Simulation summary

Within DFT (r2SCAN), SrNi5P3 (Cmcm) is found to have a maximum ρλ over the transport axes of 29.9 ×10⁻¹⁶ Ω m².